Simulation summary

According to DFT (PBE), Sc2BSi2 (I4/mmm, No. 139) has a density of 2.843 g/cm³, a mean distance to the nearest neighbour of 2.211 Å, a lattice constant a of 3.815 Å, a lattice constant c of 12.59 Å and a mean distance from the Si site to its first shell of neighbours of 1.911 Å.
According to DFT (PBEsol), LiAuCuTl (F-43m, No. 216) has a density of 12.34 g/cm³, a mean distance to the nearest neighbour of 2.742 Å, a lattice constant a of 6.333 Å and a mean distance from the Tl site to its 8 nearest neighbours of 2.742 Å.
At the DFT (PBEsol) level, FePt (R-3m, No. 166) shows a density of 15.40 g/cm³, a mean distance to the nearest neighbour of 2.659 Å, a lattice constant a of 2.690 Å, a lattice constant c of 12.95 Å and a mean distance from the Pt site to its 12 nearest neighbours of 2.674 Å. Measurements on FePt (tetraferroplatinum, P4/mmm) find a density of 15.07 g/cm³.
According to DFT (PBE), HfZr2GeO8 (P-4m2, No. 115) has a density of 6.925 g/cm³, a mean distance to the nearest neighbour of 2.017 Å, a lattice constant a of 3.546 Å, a lattice constant c of 10.71 Å and a mean distance from the Ge site to its 8 nearest neighbours of 2.217 Å.
At the DFT (PBEsol) level, HfW2TaO8 (P2/m) shows a density of 10.21 g/cm³, a mean distance to the nearest neighbour of 1.995 Å, a lattice constant a of 4.923 Å, a lattice constant b of 2.869 Å, a lattice constant c of 9.848 Å and a β of the conventional cell of 90.91 °.
According to DFT (PBE), PbGe7 (P3m1, No. 156) has a density of 5.690 g/cm³, a mean distance to the nearest neighbour of 2.535 Å, a lattice constant a of 4.169 Å, a lattice constant c of 13.88 Å and a mean distance from the Pb site to its 4 nearest neighbours of 2.701 Å.
At the DFT (PBEsol) level, GeSn6C (Pm, No. 6) shows a density of 5.971 g/cm³, a mean distance to the nearest neighbour of 2.431 Å, a lattice constant a of 7.117 Å, a lattice constant b of 4.263 Å, a lattice constant c of 7.305 Å and a β of the conventional cell of 90.37 °.
According to DFT (PBE), PrY (R-3m) (remark: not the ground state) has a density of 5.830 g/cm³, a mean distance to the nearest neighbour of 3.579 Å, a lattice constant a of 3.579 Å, a lattice constant c of 17.70 Å and a mean distance from the Pr site to its 12 nearest neighbours of 3.591 Å.
According to rev-vdW-DF2, TaMoS4 (P-6m2, No. 187) has a density of 6.031 g/cm³, a mean distance to the nearest neighbour of 2.444 Å, a lattice constant a of 3.246 Å, a lattice constant c of 12.23 Å and a mean distance from the S site to its 3 nearest neighbours of 2.444 Å.
According to DFT (PBEsol), pyrochlore Lu2Ti2O7 (-1% isotropic strain within the (001) plane) has a density of 7.696 g/cm³, a mean distance to the nearest neighbour of 1.990 Å, a shortest distance from Lu to its first shell of neighbours of 2.138 Å, a longest distance from Lu to its first shell of neighbours of 2.392 Å and a strain normal to the (001) plane of 0.671 %. Experiment gives unstrained Lu2Ti2O7 (Fd-3m) a density of 7290 kg/m³.
According to DFT (PBEsol), Co2Ni2GeSi3 (Pm, No. 6) has a density of 6.822 g/cm³, a mean distance to the nearest neighbour of 2.267 Å, a lattice constant a of 5.224 Å, a lattice constant b of 3.152 Å, a lattice constant c of 5.796 Å and a β of the conventional cell of 90.30 °.
According to DFT (PBEsol), Nb6AlAs (Pm-3, No. 200) has a density of 8.207 g/cm³, a mean distance to the nearest neighbour of 2.622 Å, a lattice constant a of 5.110 Å and a mean distance from the As site to its 12 nearest neighbours of 2.854 Å.